Computed values

| compound | symmetry | case | method | result | observed |
|---|---|---|---|---|---|
| YPt7Ge2 | I4/mmm, No. 139 | - | DFT (r2SCAN) | rigidity modulus 61 GPa; modulus of elasticity 166 GPa | - |
| In2Ga4O9 | P-3c1, No. 165 | - | hybrid DFT (HSE06) | formation energy from the elements -1.8 eV/atom | - |
| ilmenite-type MgGeO3 | R-3, No. 148 | temperature: 300 | DFT (r2SCAN) | highest principal lattice thermal conductivity (LTC) at 300 K from an r2SCAN phonon BTE calculation 18.12 W/m-K; κL (avg., isotopically pure, 300 K, r2SCAN-BTE) 17.44 W/m-K; Γ_4ph/Γ_total of heat-carrying phonons at 300 K (r2SCAN, BTE) 2.8 %; Λ50 at 300 K (phonon BTE, r2SCAN) 66.3 nm; a-axis lattice thermal conductivity at 300 K (r2SCAN, phonon BTE) 18.12 W/m-K; κph(300 K) parallel to b from the Peierls–Boltzmann equation at the r²SCAN level 18.12 W/m-K | - |
| La3Al5O12 | Ia-3d, No. 230 | - | DFT (r2SCAN) | highest principal lattice thermal conductivity (LTC) at 300 K from an r2SCAN phonon BTE calculation 7.77 W/m-K | - |
| La3HgO2 | Immm, No. 71 | - | DFT (r2SCAN) | D_calc 7.69 g/cm^3; E_compound − E_competing phases 9 meV atom⁻¹; cohesion energy 5.24 eV/atom; electronic density of states at the Fermi level N(EF) 0.56 per eV per atom | - |
| Mg3V4(PO4)6 | P-1, No. 2 | - | r2SCAN+U | cell volume per atom 11 Å3/atom | - |
| BaTa2O6 | Pbam, No. 55 | - | r2SCANh | calculated minimum direct band gap 4.92 eV; calculated band gap with SOC 4.28 eV; D_calc 7.97 g/cm^3; E_compound − E_competing phases -48 meV atom⁻¹ | BaTa2O6 (hexagonal, P6/mmm): density = 7.65 g/cm³ (experimental density); BaTa2O6 (orthorhombic): band gap = 4.1 eV; BaTa2O6 (tetragonal, P4/mbm): band gap = 3.8 eV |
| Ta2Fe3Ge | P63/mmc | (11-22) surface | DFT (r2SCAN) | E_surf 2.6 J m-2 | - |
| Ba2TiS4 | Pnma, No. 62 | - | hybrid DFT (HSE06) | calculated energy band gap 3.0 eV | - |
| MgCdSi2P4 | I-4 | - | DD-r2SCANH with spin-orbit coupling | calculated energy band gap 2.3 eV | - |
| K2Se2O7 | C2/c, No. 15 | - | HSE06+D3 | cell volume per atom 16 Å3/atom | - |
| La2Zn5Ga3 | Ibam, No. 72 | - | anisotropic Eliashberg theory in r2SCAN | anisotropic Eliashberg Tc (r2SCAN) 0.0 K | - |
| Ag2CdSiTeSe3 | Cm, No. 8 | - | HSE06 with independent particles | HSE06 high-frequency dielectric constant in the independent-particle approximation 6.75; optical absorption coefficient at 248 nm (HSE06 bands) 71.48 per μm | - |
| zircon-type ScPO4 | I41/amd | - | DFT (r2SCAN) | net spin moment 0.0 Bohr magnetons per atom | - |
| HfZr4C4 | C2/m, No. 12 | - | DFT (r2SCAN) | mean interband contribution to Im ε between 800 and 2500 nm 18.1; volume-normalized absorption cross-section of a small spherical particle in water, averaged over λ = 700–1350 nm 6.7 μm² per μm³; volume-normalized absorption cross-section of a small spherical particle in water, averaged over λ = 400–700 nm 13.6 μm² per μm³ | - |
| (110) orthorhombic Co2P surface | - | - | DFT (r2SCAN) | vacuum work function 4.7 eV | - |